Calculations on KAu<sub>2</sub>Zn<sub>3</sub> (P6/mmm, no. 191) with r²SCAN yield a shear modulus of 22 GPa and a Young's modulus E of 58 GPa. Calculations on ThCoAl (C2/m) with r²SCAN yield a shear modulus of 52 GPa and a Young's modulus E of 132 GPa. With r²SCAN, we obtain for EuPtSb (Pnma, no. 62) a shear modulus of 43 GPa and a Young's modulus E of 112 GPa. Calculations on Ni<sub>8</sub>Pd<sub>4</sub>Te<sub>5</sub> (I4/m, no. 87) with r²SCAN yield a shear modulus of 20 GPa and a Young's modulus E of 58 GPa. Calculations on LiLuBeAs<sub>2</sub> (P3m1, no. 156) with r²SCAN yield a shear modulus of 56.9 GPa and a Young's modulus E of 136 GPa. With r²SCAN+rVV10, we obtain for SiCl (P-3m1, no. 164) a shear modulus of 16 GPa and a Young's modulus E of 39 GPa. With r²SCAN, we obtain for Mn<sub>3</sub>Ni<sub>5</sub>As<sub>4</sub> (Pm, no. 6) a shear modulus of 38 GPa and a Young's modulus E of 103 GPa. Calculations on Tl2AgI3 (R-3) with r²SCAN+rVV10 yield a shear modulus of 9 GPa and a Young's modulus E of 24 GPa. Calculations on RbNaS (P4/nmm) with GGA-PBE yield a shear modulus of 12 GPa and a Young's modulus E of 30 GPa. With r²SCAN, we obtain for Eu<sub>2</sub>RhH<sub>5</sub> (I4mm, no. 107) a shear modulus of 29.7 GPa and a Young's modulus E of 74 GPa. Calculations on zircon-type TiSiO<sub>4</sub> with r²SCAN yield a shear modulus of 108 GPa and a Young's modulus E of 284 GPa. Calculations on Cr<sub>2</sub>Be<sub>3</sub>Si (Cmcm, no. 63) with r²SCAN yield a shear modulus of 162 GPa and a Young's modulus E of 337 GPa. With r²SCAN, we obtain for ScCuSn (P6<sub>3</sub>mc, no. 186) a shear modulus of 62 GPa and a Young's modulus E of 152 GPa. Calculations on LaPdGa<sub>6</sub> (P4/mmm, no. 123) with r²SCAN yield a shear modulus of 30 GPa and a Young's modulus E of 80 GPa. With r²SCAN+U, we obtain for CeCoPa<sub>2</sub>O<sub>8</sub> (P4<sub>2</sub>/nnm, no. 134) a shear modulus of 69 GPa and a Young's modulus E of 184 GPa. Calculations on CsUS<sub>3</sub> (P6<sub>3</sub>/mmc, no. 194) with r²SCAN+rVV10 yield a shear modulus of 5.2 GPa and a Young's modulus E of 14.2 GPa. Calculations on cubic Au4DyIn (F-43m) with GGA-PBE yield a shear modulus of 30 GPa and a Young's modulus E of 82 GPa. With r²SCAN, we obtain for TiMoB<sub>8</sub> (Pmmm, no. 47) a shear modulus of 223 GPa and a Young's modulus E of 519 GPa. With r²SCAN, we obtain for LiPtAl2 (Fm-3m) a shear modulus of 69 GPa and a Young's modulus E of 177 GPa. Calculations on Pt<sub>5</sub>AlP (P4/mmm, no. 123) with r²SCAN yield a shear modulus of 81.6 GPa and a Young's modulus E of 220 GPa. Calculations on La<sub>3</sub>Pd<sub>4</sub>Zn<sub>4</sub> (Immm, no. 71) with GGA-PBE yield a shear modulus of 20.1 GPa and a Young's modulus E of 56 GPa. With r²SCAN, we obtain for Cs<sub>6</sub>HgBiF<sub>2</sub> (Fm-3m, no. 225) a shear modulus of 5 GPa and a Young's modulus E of 13 GPa. Calculations on ordered CuGa<sub>0.5</sub>Al<sub>0.5</sub>S<sub>2</sub> (I-4, no. 82) with r²SCAN yield a shear modulus of 39 GPa and a Young's modulus E of 101 GPa. Calculations on YAu2 (P6/mmm) with r²SCAN yield a shear modulus of 14 GPa and a Young's modulus E of 41 GPa. With r²SCAN, we obtain for YbGaGe (P6<sub>3</sub>/mmc, no. 194) a shear modulus of 37.9 GPa and a Young's modulus E of 94 GPa. With r²SCAN+rVV10, we obtain for Sm(SeO<sub>3</sub>)Cl (Pnma, no. 62) a shear modulus of 18 GPa and a Young's modulus E of 48 GPa. Calculations on CaMg2N2 (P-3m1) with r²SCAN yield a shear modulus of 82.2 GPa and a Young's modulus E of 198 GPa. With GGA-PBE, we obtain for hcp Hf (P6<sub>3</sub>/mmc, no. 194) a shear modulus of 55.9 GPa and a Young's modulus E of 143 GPa. As measured, Hf (P63/mmc) has a shear modulus of 55.8 GPa (polycrystal average from elastic constants) and a Young's modulus of 138 GPa (hcp, 294 K). With r²SCAN+rVV10, we obtain for TlC<sub>8</sub>F (P3, no. 143) a shear modulus of 74 GPa and a Young's modulus E of 180 GPa. Calculations on BaPtTe (P213) with r²SCAN+rVV10 yield a shear modulus of 11 GPa and a Young's modulus E of 31 GPa. Calculations on BaYCuSe3 (Cmcm) with r²SCAN+rVV10 yield a shear modulus of 29 GPa and a Young's modulus E of 73 GPa. Calculations on LuCu<sub>2</sub>O<sub>4</sub> (I4<sub>1</sub>/a, no. 88) with r²SCAN yield a shear modulus of 76 GPa and a Young's modulus E of 200 GPa.